Calculated properties

## hfac adsorbed on Al/Cu-terminated η2-CuAl(001) (axes b < c < a), hfac: hexafluoroacetylacetonate
r²SCAN+rVV10//rev-vdW-DF2 results
remark: the same calculation in rev-vdW-DF2 missed its lab check; some starts fell apart, so it may be short-lived
ΔE_form (ref. H2O(g), CH4(g), HF(g), H2(g)): 7.36 eV

## hexagonal C2SiTi3 (P6_3/mmc), point defect O_i, O takes a site of C and pushes that atom out, under 1 bar each of H2O and H2, if no compound forms
RPBE on rescaled r²SCAN geometries results
remark: not checked against measurements; the lowest interstitial has a host atom off its site, which may take a high barrier to reach
log₁₀ c_eq (dissolved O atoms per host atom, T = 100 °C): -3.2
log₁₀ c_eq (dissolved O atoms per host atom, T = 400 °C): -2.6
log₁₀ c_eq (dissolved O atoms per host atom, T = 800 °C): -2.2

## HfO2(001) (monoclinic, hydroxylated, bridging OH at 7.6 nm⁻²), reacted HCl (split into Cl (on Hf) and H (on O)), coverage 0.95 per nm²
r²SCAN on r²SCAN+rVV10 geometries results
remark: other products may be lower
ΔVL on adsorption with respect to the adsorbate-free substrate: 0.23 eV

## interstitial hydrogen in amorphous indium gallium zinc oxide (In:Ga:Zn = 1:1:2), 162-atom sample no. 3
HSE06 (relaxed in HSE06) + transition-state theory with r²SCAN prefactors results
remark: a learned potential made the glass; the activation energy is too high, to judge by measurements
log D (base 10, D in cm²/s) for the +1 charge state at 100 °C: -14.1
log D (base 10, D in cm²/s) for the +1 charge state at 200 °C: -11.5
log D (base 10, D in cm²/s) for the +1 charge state at 300 °C: -9.8
log D (base 10, D in cm²/s) for the +1 charge state at 400 °C: -8.6

## low quartz (O2Si), B_Si-Zr_Si, charge 0, spin 1/2, about C1 symmetry, nucleus: Si with 4 O at 1.61 to 1.63 Å, 3.9 Å from the atom with the most spin
r²SCAN on HSE06 geometries results
remark: the isotropic part lacks core polarization
isotropic HFCC of ²⁹Si: 1.62 MHz
anisotropic HF interaction constant b for ²⁹Si (defined by A∥ = a + 2b): -0.15 MHz

## thermal ALD of ZrSi2 on ZrSi2(021) with Si termination (lattice axes c < a < b), ZrF4 then SiH3CH3, doses: 10 Pa for 2 s then 100 Pa for 10 s, with 5 s purges
a mean-field microkinetic model on optB88-vdW//rev-vdW-DF2 (worse than guessing on published processes) results
remark: this model missed its lab check; saturation is unsure, as dense layers rebuild the surface; no growth of ZrSi2, with solid ZrF4 favoured; that may be false, as this functional puts deposition too far uphill
net Si atom uptake per ALD cycle at 100 °C: 0.00 atoms/nm²
net Zr atom uptake per ALD cycle at 100 °C: 0.00 atoms/nm²

## antipolar orthorhombic (Pbca) Hf0.5Zr0.5O2 doped with 6.25 cat.% Lu, charge-compensated by oxygen vacancies on 1.56% of the O sites, clamped to the polar phase's (001) plane at +2% biaxial strain, in its own lowest orientation, one quasi-random Hf15Zr15Lu2O63 cell
DFT-PBEsol results
remark: not checked against measurements
energy referenced to the polar Pca21 film: -20.7 meV per formula unit

## polar orthorhombic (Pca21) HfO2 with Sc on 12.5% of the cation sites and compensating vacancies on 3.12% of the O sites, clamped to the polar phase's (111) plane at 0% biaxial strain, in its own lowest orientation, one quasi-random Hf28Sc4O62 cell
r²SCAN+rVV10 results
V per cation: 33.15 Å3
half the trace of the in-plane stress tensor (tensile positive): 0.7 GPa